Calculated properties

| crystal | space group | case | method | result |
|---|---|---|---|---|
| Al2TaBiO8 | P2 | - | PET-OMAD-S (machine-learned potential) | compression modulus 185 GPa |
| elpasolite Cs2LiLaCl6 | - | - | PBEsol | static k value 11.4 |
| triclinic LiV8O13 | P1 | - | r2SCAN | highest spin moment of any atom 1.900 μB |
| orthorhombic RhCo11 | Pmm2 | under an applied pressure of 20 GPa | SCAN | magnetic moment 1.60 μ_B/atom |
| cubic CsLaFeTaO6 | F-43m | - | PBEsol | density 7.715 g/cm³; ⟨d_NN⟩ 2.165 angstrom; cell parameter a 8.044 angstrom; mean distance d_avg of the 12 nearest atoms from the Cs site 2.844 angstrom |
| trigonal BaK2S2 | P-3m1 | ε_[11-20] = +1%, uniaxial | PBEsol | cell volume per atom 31.8 Å3/atom |
| rhombohedral Ti4MoC5 | R-3m | - | PBE | enthalpy of formation -0.74 eV atom⁻¹ |
| trigonal LaBiSc2O6 | P-3m1 | - | SevenNet-0 (machine-learned potential) | Hill shear modulus 51.86 GPa; Young's modulus (Voigt–Reuss–Hill average) 138.8 GPa; C11 211.6 GPa; C12 126.2 GPa; C13 105.0 GPa; C33 193.3 GPa |
| rhombohedral Fe2Co2Ni | R3m | (0001)-plane biaxial strain: -4.5%, cell clamped out of plane | PBE | ⟨d_NN⟩ 2.396 angstrom; smallest first-neighbour distance of iron 2.396 angstrom; longest Fe–neighbour distance in the first coordination sphere 2.543 angstrom |
| tetragonal MgPbO2 | P4mm | constrained to the MgSnO2 lattice | rev-vdW-DF2 | hole effective mass (harmonic mean over directions) 1.092 m_e |
| orthorhombic Gd5V2B7 | Cmmm | - | PBE+U | magnetic moment 2.71 μ_B/atom |
| InAlPSb | R3m | - | PBE | cell parameter a 4.315 angstrom; c lattice constant 21.00 angstrom; density 4.333 g/cm³; ⟨d_NN⟩ 2.510 angstrom; smallest first-neighbour distance of indium 2.624 angstrom; longest In–neighbour distance in the first coordination sphere 2.857 angstrom |